Simulation summary

| compound | space group | system | functional | result | expt. |
|---|---|---|---|---|---|
| CsGaO2 | Ima2 | - | DFT (r2SCAN) | calculated density 5.46 g/cm^3; decomposition energy ΔE_d (compound minus competing phases) 14 meV atom⁻¹; cohesive energy 4.28 eV/atom | - |
| Co2VGa | Fm-3m | - | DFT (r2SCAN) | calculated density 8.47 g/cm^3; cohesive energy 4.56 eV/atom; total DOS at the Fermi energy 0.28 per eV per atom | - |
| TaRuGe | Pnma | - | DFT (r2SCAN) | calculated density 12.82 g/cm^3; decomposition energy ΔE_d (compound minus competing phases) 46 meV atom⁻¹; cohesive energy 6.44 eV/atom; total DOS at the Fermi energy 0.65 per eV per atom | - |
| Pb(OH)2·H2O | P4bm | - | r2SCAN+rVV10 | calculated density 5.83 g/cm^3; cohesive energy 3.65 eV/atom | - |
| TlErS2 | R-3m | - | DFT (PBE) | calculated density 6.94 g/cm^3; decomposition energy ΔE_d (compound minus competing phases) -58 meV atom⁻¹ | density 6.9 g/cm³ (alpha-NaFeO2 type) |
| C2H4OBr2 | P21212 | - | r2SCAN+D4 | calculated density 2.56 g/cm^3; decomposition energy ΔE_d (compound minus competing phases) 236 meV atom⁻¹ | - |
| AgRhF6 | P-1 | - | DFT (r2SCAN) | calculated density 5.01 g/cm^3; decomposition energy ΔE_d (compound minus competing phases) -64 meV atom⁻¹; cohesive energy 3.29 eV/atom | - |
| TiI2F2 | R3 | - | r2SCAN+rVV10 | calculated density 4.17 g/cm^3; decomposition energy ΔE_d (compound minus competing phases) -23 meV atom⁻¹; cohesive energy 4.19 eV/atom | - |
| Li4Mo5F19 | C2/c | - | r2SCAN+U | calculated density 4.25 g/cm^3; decomposition energy ΔE_d (compound minus competing phases) 16 meV atom⁻¹ | - |
| Ga2SeS | P-3m1 | - | r2SCAN+rVV10 | calculated density 4.51 g/cm^3; decomposition energy ΔE_d (compound minus competing phases) 11 meV atom⁻¹; cohesive energy 3.67 eV/atom | - |
| Hg3GaBr4 | P-1 | - | r2SCAN+rVV10 | calculated density 6.91 g/cm^3; decomposition energy ΔE_d (compound minus competing phases) 7 meV atom⁻¹; cohesive energy 1.99 eV/atom | - |
| Ca6Cu2Sn7 | C2/m | - | DFT (r2SCAN) | calculated density 4.98 g/cm^3; decomposition energy ΔE_d (compound minus competing phases) -5 meV atom⁻¹; cohesive energy 3.49 eV/atom; total DOS at the Fermi energy 0.27 per eV per atom | - |
| LiLaBi2 | P4/nmm | - | DFT (r2SCAN) | calculated density 8.13 g/cm^3; decomposition energy ΔE_d (compound minus competing phases) -17 meV atom⁻¹; cohesive energy 3.42 eV/atom; total DOS at the Fermi energy 0.28 per eV per atom | - |
| MgBe2O3 | Cmc21 | - | DFT (r2SCAN) | calculated density 3.06 g/cm^3; decomposition energy ΔE_d (compound minus competing phases) 56 meV atom⁻¹; cohesive energy 5.89 eV/atom | - |
| InRe3Te4Br2 | C2/m | - | r2SCAN+rVV10 | calculated density 8.06 g/cm^3; cohesive energy 4.28 eV/atom | - |
| NbOBr2 | C2 | - | DFT (PBE) | calculated density 4.07 g/cm^3; decomposition energy ΔE_d (compound minus competing phases) -50 meV atom⁻¹; cohesive energy 4.81 eV/atom | - |
| LiPdCrF6 | P42nm | - | r2SCAN+U | calculated density 4.41 g/cm^3 | - |
| YB3O6 | P21 | - | DFT (r2SCAN) | calculated density 4.30 g/cm^3; decomposition energy ΔE_d (compound minus competing phases) 28 meV atom⁻¹; cohesive energy 6.91 eV/atom | - |
| CeNi2Ge2 | I4/mmm | - | DFT (r2SCAN) | calculated density 8.03 g/cm^3; decomposition energy ΔE_d (compound minus competing phases) 18 meV atom⁻¹; cohesive energy 4.89 eV/atom; total DOS at the Fermi energy 0.98 per eV per atom | - |
| Na3GdBr6 | P21/c | - | r2SCAN+rVV10 | calculated density 4.05 g/cm^3; cohesive energy 3.57 eV/atom | - |
| Sc3Co4Al | P4/mmm | - | DFT (r2SCAN) | calculated density 5.70 g/cm^3; decomposition energy ΔE_d (compound minus competing phases) 41 meV atom⁻¹; cohesive energy 4.64 eV/atom; total DOS at the Fermi energy 0.20 per eV per atom | - |
| Sr4Cu3GaO8 | I4/mmm | - | DFT (r2SCAN) | calculated density 5.52 g/cm^3; decomposition energy ΔE_d (compound minus competing phases) 73 meV atom⁻¹; cohesive energy 4.84 eV/atom | - |
| Sr2TaO3(BO3) | P21 | - | DFT (r2SCAN) | calculated density 5.71 g/cm^3; decomposition energy ΔE_d (compound minus competing phases) 7 meV atom⁻¹; cohesive energy 6.67 eV/atom | - |
| LaIr2P | P4/nmm | - | DFT (r2SCAN) | calculated density 11.71 g/cm^3; cohesive energy 6.16 eV/atom; total DOS at the Fermi energy 0.72 per eV per atom | - |
| Tl4WO5 | I-4 | - | DFT (r2SCAN) | calculated density 7.28 g/cm^3; decomposition energy ΔE_d (compound minus competing phases) 87 meV atom⁻¹; cohesive energy 4.40 eV/atom | - |
| Cs2SbBrCl4 | Cm | - | r2SCAN+rVV10 | calculated density 3.60 g/cm^3; decomposition energy ΔE_d (compound minus competing phases) 20 meV atom⁻¹; cohesive energy 3.07 eV/atom | - |
| Y2Al | Pnma | no spin | DFT (r2SCAN) | calculated density 4.24 g/cm^3; cohesive energy 4.28 eV/atom; total DOS at the Fermi energy 0.784 per eV per atom | Y2Al (Pnma): density 4.344 g/cm³ (X-ray density) |
| Ta2SiO7 | P21 | - | DFT (PBE) | calculated density 6.04 g/cm^3; decomposition energy ΔE_d (compound minus competing phases) 13 meV atom⁻¹; cohesive energy 7.08 eV/atom | - |
| SrNi3Pd2Sb3 | Cmcm | - | DFT (r2SCAN) | calculated density 8.10 g/cm^3; decomposition energy ΔE_d (compound minus competing phases) 54 meV atom⁻¹; cohesive energy 3.97 eV/atom; total DOS at the Fermi energy 0.43 per eV per atom | - |
| MoRhP | P-62m | - | DFT (PBE) | calculated density 9.22 g/cm^3; decomposition energy ΔE_d (compound minus competing phases) 22 meV atom⁻¹; cohesive energy 5.77 eV/atom; total DOS at the Fermi energy 0.43 per eV per atom | - |
| GdTiGe | P4/nmm | - | DFT (r2SCAN) | calculated density 7.17 g/cm^3; total DOS at the Fermi energy 0.37 per eV per atom | - |
| PtRhF8 | C2 | - | DFT (r2SCAN) | calculated density 5.89 g/cm^3; cohesive energy 3.36 eV/atom | - |